Calculated properties

Crystal, Symmetry, Case, Theory, Remark, Total magnetic moment per atom [μ_B/atom]
intermetallic Pt3Ni5, P4/mmm, -, HSE06, -, 0.71
intermetallic Co5PtAl2, Amm2, -, PBEsol, -, 0.80
intermetallic Mn3Co7, P4/mmm, "(1 0 1) face, 9.6-Å-thick slab", r²SCAN, not the ground state; doubtful, 2.21
Cs2K2OsO4 (cesium potassium osmium oxide), C2/m, "(0 1 0) face, 6.4-Å-thick slab", r2SCAN+D3(BJ), -, 0.22
intermetallic Fe6In2Sn3Pb, Imm2, -, HSE06, not the ground state, 1.38
SrRuPb2O6 (strontium ruthenium lead oxide), P2_1/c, -, vdW-DF-cx, -, 0.16
Mg2Sc2MnS6 (magnesium scandium manganese sulfide), C2/m, -, r²SCAN, -, 0.45
intermetallic TiNi8, I4/mmm, -, PBEsol, -, 0.21
intermetallic Mn2CoSn, F-43m, "(1 1 0) face, 8.4-Å-thick slab", LDA, "doubtful: the cells may be in different spin or electronic states, so their differences needn't come from the stated change", 1.85
hexagonal GdPdAl, -, -, PBEsol+SOC, -, 2.37
Cr3S4-type tricobalt tetraselenide, -, -, r²SCAN, -, 0.35
YVGe (yttrium vanadium germanide), P4/nmm, "(1 0 0) face, 9.6-Å-thick slab", PBEsol, -, 0.00